Calculated properties

Formula & Symmetry & System & lab value & Method & Remark & Calculated E$_g$ [eV] \\
\hline
LaPdSi & P63/mmc & - & - & N12 & - & 0.00 \\
monoclinic AlGaSSe$_2$ & Cc, #9 & - & - & HSE & - & 3.24 \\
trigonal ordered Hf$_{0.2}$Zr$_{0.8}$Se$_2$ & P-3m1, #164 & under uniaxial strain of +2% in the [11-20] direction & - & PBE0-1/3 & - & 2.07 \\
monoclinic sodium metaantimonite & C2/c, #15 & - & - & TPSS & - & 1.67 \\
TaSn & I4/mmm & - & - & GGA-PBEsol & - & 0.00 \\
Li5PTe & P4/mmm & - & - & HSE & - & 1.72 \\
monoclinic TiTeS & Cm, #8 & - & - & r2SCAN+D3(BJ) & doubtful: so small a gap may close between the k-points & 0.04 \\
wurtzite boron monophosphide & - & under uniaxial strain of -1.2% in the [0001] direction & unstrained BP (zinc blende, F-43m): band gap = 2.0 eV & HSE & - & 1.84 \\